{"compound": "amorphous In-Ga-Zn-O (In:Ga:Zn = 3:1:2)", "system": "O atom (bonded to 2 In and 2 Zn; 3.66 Å from the defect) at an O vacancy (charge +2; the missing O was bonded to 1 In, 2 Ga and 1 Zn; nearest metals Zn at 2.0 Å, In at 2.1 Å, Ga at 2.2 Å, Ga at 2.3 Å and In at 3.7 Å)", "method": "HSE06 on r²SCAN geometries", "remark": "such values missed their lab check; a learned potential made the glass; includes a lasting rearrangement of the glass; the sign means little, as η is near 1", "¹⁷O quadrupolar coupling constant C_Q [MHz]": 2.44}
{"compound": "amorphous In-Ga-Zn-O (In:Ga:Zn = 2:3:1)", "system": "O atom (bonded to 1 In and 2 Ga; 2.50 Å from the defect) at interstitial H (charge -1; as H on metal; nearest metals Ga at 1.8 Å, In at 2.0 Å, Ga at 2.8 Å, Ga at 3.0 Å and Ga at 3.2 Å)", "method": "HSE06 on r²SCAN geometries", "remark": "such values missed their lab check; a learned potential made the glass; usually not the lowest form at this charge", "¹⁷O quadrupolar coupling constant C_Q [MHz]": 5.89}
{"compound": "low-density amorphous InGaZnO4 (5.24 g/cm³)", "system": "O atom (bonded to 1 In, 1 Ga and 1 Zn at 1.82 to 2.09 Å), quenched, defect-free, sample ID 7", "method": "LAK on r²SCAN geometries", "remark": "such values missed their lab check; a learned potential made the glass", "¹⁷O quadrupolar coupling constant C_Q [MHz]": 3.83}
{"compound": "amorphous In-Ga-Zn-O (In:Ga:Zn = 5:1:6)", "system": "O atom (bonded to 1 In, 1 Ga and 2 Zn at 1.82 to 2.32 Å), quenched, defect-free, sample ID 1", "method": "HSE06 on r²SCAN geometries", "remark": "such values missed their lab check; a learned potential made the glass", "¹⁷O quadrupolar coupling constant C_Q [MHz]": -2.33}
{"compound": "amorphous In-Ga-Zn-O (In:Ga:Zn = 1:1:2)", "system": "O atom (neighbours Ga at 1.87 Å (which has 4 O), Zn at 1.91 Å (5 O), In at 2.13 Å (4 O), Zn at 2.16 Å (3 O); 2.5 Å from the defect) at interstitial H (charge -1; as H on metal; nearest metals Zn at 1.7 Å, Zn at 1.9 Å, In at 2.2 Å, Zn at 2.7 Å and Ga at 3.5 Å)", "method": "r2SCAN", "remark": "such values missed their lab check; a learned potential made the glass; usually not the lowest form at this charge", "¹⁷O quadrupolar coupling constant C_Q [MHz]": 2.94, "quadrupole asymmetry parameter η": 0.32}
{"compound": "amorphous In-Ga-Zn-O (In:Ga:Zn = 2:1:2)", "system": "O atom (bonded to 2 In and 1 Zn; to 2 In, 1 Ga and 1 Zn without the defect; 3.72 Å from the defect) at interstitial H (charge -1; as a hydroxyl; nearest metals In at 2.6 Å, In at 2.6 Å, Zn at 2.7 Å, Zn at 2.8 Å and Zn at 3.0 Å)", "method": "r2SCAN", "remark": "such values missed their lab check; a learned potential made the glass; it may ionize in a larger cell; metals trap two of the electrons, and in HSE06 such forms are almost never as stable as charge +1; includes a lasting rearrangement of the glass", "¹⁷O quadrupolar coupling constant C_Q [MHz]": 4.79, "quadrupole asymmetry parameter η": 0.14}
{"compound": "In-Ga-O in the amorphous phase (In:Ga at. ratio 1:1)", "system": "O atom (bonded to 1 In and 2 Ga; to 2 In and 2 Ga without the defect; 3.88 Å from the defect) at interstitial H (charge -1; as a hydroxyl; nearest metals Ga at 2.4 Å, Ga at 2.5 Å, Ga at 2.5 Å, Ga at 2.8 Å and In at 2.9 Å)", "method": "LAK on r²SCAN geometries", "remark": "such values missed their lab check; a learned potential made the glass; it may ionize in a larger cell; metals trap two of the electrons, and in HSE06 such forms are almost never as stable as charge +1; includes a lasting rearrangement of the glass", "¹⁷O quadrupolar coupling constant C_Q [MHz]": 4.02}
{"compound": "amorphous In-Ga-Zn-O (In:Ga:Zn = 1:3:6)", "system": "O atom (bonded to 1 In and 3 Zn; 2.64 Å from the defect) at an O vacancy (charge 0; the missing O was bonded to 1 Ga and 3 Zn; nearest metals Zn at 1.4 Å, Zn at 1.6 Å, Zn at 2.0 Å, Ga at 2.5 Å and Zn at 2.9 Å)", "method": "LAK on r²SCAN geometries", "remark": "such values missed their lab check; a learned potential made the glass; the sign means little, as η is near 1", "¹⁷O quadrupolar coupling constant C_Q [MHz]": 1.09}
{"compound": "amorphous In-Ga-Zn oxide (In:Ga:Zn = 2:1:1)", "system": "O atom (bonded to 3 In and 1 Zn; 3.76 Å from the defect) at interstitial H (charge +1; as a hydroxyl; nearest metals Ga at 2.5 Å, In at 2.6 Å, In at 2.6 Å, Zn at 2.8 Å and In at 2.9 Å)", "method": "r2SCAN", "remark": "such values missed their lab check; a learned potential made the glass; the sign means little, as η is near 1", "¹⁷O quadrupolar coupling constant C_Q [MHz]": 1.59, "quadrupole asymmetry parameter η": 0.98}
{"compound": "amorphous In-Ga-Zn oxide (In:Ga:Zn = 4:1:1)", "system": "O atom (bonded to 2 In and 2 Ga; to 1 In and 2 Ga without the defect; 2.67 Å from the defect) at an O vacancy holding two H (charge 0; as two H on metals; the missing O was bonded to 3 In and 1 Ga; nearest metals In at 2.2 Å, In at 2.2 Å, In at 2.2 Å, Ga at 2.3 Å and In at 3.1 Å)", "method": "LAK on r²SCAN geometries", "remark": "such values missed their lab check; a learned potential made the glass", "¹⁷O quadrupolar coupling constant C_Q [MHz]": 2.26}
{"compound": "amorphous In-Ga-Zn-O (In:Ga:Zn = 1:2:1)", "system": "O atom (neighbours Ga at 1.83 Å (which has 4 O), Ga at 1.91 Å (4 O), Zn at 2.02 Å (4 O); 2.09 Å from the defect) at an O vacancy holding one H (charge +1; as H on metal; the missing O was bonded to 1 In, 2 Ga and 1 Zn; nearest metals Ga at 1.8 Å, Ga at 2.1 Å, In at 2.2 Å, Zn at 2.4 Å and Zn at 3.6 Å)", "method": "r2SCAN", "remark": "such values missed their lab check; a learned potential made the glass", "¹⁷O quadrupolar coupling constant C_Q [MHz]": 5.91, "quadrupole asymmetry parameter η": 0.54}
{"compound": "amorphous In-Ga oxide (In:Ga = 3:1)", "system": "O atom (bonded to 2 In and 1 Ga; 3.44 Å from the defect) at an O vacancy (charge +2; the missing O was bonded to 4 In; nearest metals In at 2.0 Å, In at 2.2 Å, In at 2.3 Å, In at 3.0 Å and Ga at 3.2 Å)", "method": "HSE06 on r²SCAN geometries", "remark": "such values missed their lab check; a learned potential made the glass", "¹⁷O quadrupolar coupling constant C_Q [MHz]": -4.14}